DFT results

| Formula | Space group | Theory | Decomposition energy (negative if stable) [meV atom⁻¹] |
|---|---|---|---|
| SnICl | Pnma | r2SCAN+rVV10 | -18 |